- vacancy-ordered double perovskite Cs2WCl6 (Fm-3m): HSE06 hybrid DFT calculated minimum direct band gap 1.50 eV
- chromium tritelluride (P21/c, no. 14): HSE06 hybrid DFT calculated minimum direct band gap 0.90 eV, calculated band gap including spin-orbit coupling 0.85 eV [measured: CrTe3 (P21/c): band gap = 0.9 eV (monolayer, film, approximate, MBE-grown)]
- Pb6LaO7Cl (C2/m, no. 12): r2SCAN+rVV10 calculated minimum direct band gap 2.55 eV, calculated band gap including spin-orbit coupling 2.34 eV
- EuRhTeO6 (P-31c): HSE06 hybrid DFT calculated minimum direct band gap 1.54 eV
- Cs2RbVO4 (P21/m, no. 11): r2SCAN meta-GGA calculated minimum direct band gap 4.37 eV
- Tl3MgIn3Br8 (R-3m, no. 166): HSE06 hybrid DFT calculated minimum direct band gap 2.41 eV, calculated band gap including spin-orbit coupling 2.27 eV, calculated smallest direct gap including spin–orbit coupling (SOC) 2.27 eV
- Mn2Fe3V(PO4)6 (R3, no. 146): HSE06 hybrid DFT calculated minimum direct band gap 1.79 eV
- ordered Sr1.5Ca0.5Ge (Ibam, no. 72): HSE06 hybrid DFT calculated minimum direct band gap 0.82 eV, calculated band gap including spin-orbit coupling 0.76 eV
- NaReO2F4 (P-421m): HSE06 hybrid DFT calculated minimum direct band gap 5.05 eV, calculated band gap including spin-orbit coupling 4.93 eV, calculated smallest direct gap including spin–orbit coupling (SOC) 4.93 eV
- Mn3Al2Si3O12 (Ia-3d): HSE06 hybrid DFT calculated minimum direct band gap 5.44 eV
- BaHg2O2Cl2 (P4/mbm): HSE06 hybrid DFT calculated minimum direct band gap 3.12 eV, calculated band gap including spin-orbit coupling 2.98 eV, calculated smallest direct gap including spin–orbit coupling (SOC) 2.98 eV
- TeBr4 (C2/c): r2SCAN+rVV10 calculated minimum direct band gap 2.50 eV, calculated band gap including spin-orbit coupling 2.17 eV